| Compound | Symmetry | System | Functional | Remark | Result |
|---|---|---|---|---|---|
| Ta2YbO6 | Pnma, #62 | temperature: 300 | DFT (r2SCAN) | - | κL along the highest-κ direction at 300 K (r2SCAN, BTE) 10.12 W/(m K); direction-averaged phonon thermal conductivity of the isotopically pure crystal at 300 K from the Boltzmann transport equation with r2SCAN 7.09 W/(m K); four-phonon contribution to the total scattering rate of heat-carrying phonons at 300 K (BTE, r2SCAN) 4.3 %; r2SCAN BTE mean free path Λ50 at 50% thermal conductivity accumulation at 300 K 21.5 nm; lattice thermal conductivity κa at 300 K from r2SCAN BTE calculations 5.74 W/(m K); phonon thermal conductivity along b at 300 K from r²SCAN Boltzmann transport calculations 10.12 W/(m K) |
| RbTe2O6 | R-3m, #166 | gap: HSE06, wavelength: 589, thickness: 500 | r²SCAN with independent particles and HSE06's gap, where absorption reaches 1 per μm | by direct transitions alone, 0.02 eV above the indirect gap | photon energy at which the absorption coefficient reaches 1 μm⁻¹ 1.72 eV |
| W3Si2O13 | P-1, #2 | - | r²SCAN+U, of the electrons alone, at long wavelengths | - | double refraction 0.253; refractive index 1.999 |
| RbNa2ScP2O8 | P-3m1, #164 | - | DFT (r2SCAN) | - | volume 13.0 Å³ per atom |
| Be5Si3 | Cmcm | (150) surface | DFT (r2SCAN) | - | surface energy 0.59 J m-2 |
| La6Ag3ZnIn3Se16 | R3c | - | r²SCANh | - | calculated band gap Eg 2.73 eV |
| Ta4BeSe8 | F-43m, #216 | - | r²SCAN+rVV10 | - | density ρ 8.38 g/cm3; energy relative to competing phases 11 meV per atom; atomisation energy per atom 5.40 eV/atom |
| ScMgLiTeSe2(0001) | R3m, #160 | - | DFT (r2SCAN) | may be polar | surface energy 0.98 J m-2 |
| CoNaO2 | Pna2_1, #33 | - | r²SCAN+U | - | magnetic moment per atom 0.00 μB per atom |
| Ti3SiC3 | P6_3/mmc, #194 | - | DFT (r2SCAN) | - | volume 11.1 Å³ per atom |
| NbTlSe3(021) | P2_1/c, #14 | - | r²SCAN+rVV10 | - | surface energy 0.31 J m-2 |
| AlNa6As3 | P6_3/m, #176 | - | DFT (r2SCAN) | - | density ρ 2.56 g/cm3; energy relative to competing phases 47 meV per atom; atomisation energy per atom 2.44 eV/atom |